Computed values

AlLiS₄Zn₂ [I-42m]
functional: HSE06 with spin-orbit coupling
valley splitting Δv of the valence band edge at the HSE06 level: 0.000 meV
direct–fundamental bandgap difference ΔEg in HSE06 with SOC: 0.00 eV